DFT results

Task: estimate the transition-state theory on r²SCAN+rVV10 result for the reaction Ru(tmm)(CO)3 → Ru(tmm)(CO)2* + CO (Ru(tmm)(CO)3 = tricarbonyl(trimethylenemethane)ruthenium) at a full inhibitor layer of HCOOH (bound by HCOOH + OH* → CHO2* + H2O; 4.1 per nm²) on a-SiO2 with an OH site density of 4.1 sites/nm² (lateral cell area 1.45 nm², under 10 Pa of gas) (remark: not checked against measurements; an unconfirmed saddle; one patch of a glass that a learned potential made; the slab has a lower form; with estimated vibrations).
Answer: Arrhenius activation energy of the reaction from the adsorbed state (250 °C) 1.76 eV, log10 of the prefactor of the reaction from the adsorbed state in s⁻¹ (250 °C) 11.9, log10 of the rate constant of the reaction from the adsorbed state in s⁻¹ (250 °C) -5.0, log10 of the reverse rate constant in s⁻¹ (250 °C) 11.8 and log10 of the reaction probability per collision (250 °C) -18.5

Task: estimate the transition-state theory on optB88-vdW//r²SCAN+rVV10 result for the reaction MoF6 → MoF5* + F* at a full inhibitor layer of acetic acid (bound by AcOH + NH2* → C2H3O2* + NH3; 4.3 per nm²) on amorphous Si3N4, surface groups: 4.3 NH2/nm² + 4.3 NH/nm² (lateral cell area 1.16 nm², under 10 Pa of gas) (remark: not checked against measurements; from a constrained structure, not a true saddle; its edge-sharing tetrahedra may be unusually reactive; one patch of a glass that a learned potential made; the slab has a lower form; with estimated vibrations).
Answer: Arrhenius activation energy of the reaction from the adsorbed state (400 °C) 0.55 eV, log10 of the rate constant of the reaction from the adsorbed state in s⁻¹ (400 °C) 6.9, log10 of the reverse rate constant in s⁻¹ (400 °C) 6.1 and log10 of the forward rate per site in s⁻¹, ignoring the reverse reaction (400 °C) -0.1

Task: estimate the transition-state theory on r²SCAN+rVV10 result for the reaction Hf(NMe2)4 → C8H23HfN4* + H* (by C-H scission; Hf(NMe2)4 = tetrakis(dimethylamido)hafnium) at a full inhibitor layer of N,N-dimethylaniline (bound by PhNMe2 → C8H10N* + ½ H2; 2.0 per nm²) on W(110) (clean surface) (lateral cell area 1.48 nm², under 10 Pa of gas) (remark: not checked against measurements; with estimated vibrations).
Answer: Arrhenius activation energy of the reaction from the adsorbed state (250 °C) 1.17 eV, log10 of the prefactor of the reaction from the adsorbed state in s⁻¹ (250 °C) 8.5, log10 of the rate constant of the reaction from the adsorbed state in s⁻¹ (250 °C) -2.8, log10 of the reverse rate constant in s⁻¹ (250 °C) 5.0 and log10 of the reaction probability per collision (250 °C) -14.2